DFT results

When a surface Ru atom (bonded to 9 Ru, and to Cl of the adsorbate; 1.2 Å below the adsorbate-free surface's top heavy atom; one of 5 alike) beside reacted TiCl4 (split into Cl3Ti (on O and Ru) and Cl (on Ru)) on O(2×2)/Ru(0001) surface with hcp-site O at 1/4 ML coverage (surface coverage 0.99 nm⁻²) is calculated with PBEsol ΔSCF on r²SCAN+rVV10 geometries (remark: its lab check passed, but had no case like this; other products may be lower), the Ru 3d5/2 BE (vs. EF, one-point calibration to experiment) is 279.77 eV and the Ru 3d5/2 chemical shift referenced to the substrate's own Ru 3d5/2 line is -0.22 eV.
We ran RPBE ΔSCF on r²SCAN+rVV10 geometries on a surface Ru atom (bonded to 6 Al and 4 Ru, and to N of the adsorbate; 0.1 Å above the adsorbate-free surface's top heavy atom) beside reacted NO (split into N (on Al and Ru) and O (on Al and Ru)) on clean (110) surface of RuAl (surface coverage 1.00 nm⁻²) (remark: its lab check passed, but had no case like this; its calibration, in a metal, may not carry over; other products may be lower) and found that its Ru 3d5/2 BE (vs. EF, one-point calibration to experiment) is 279.48 eV.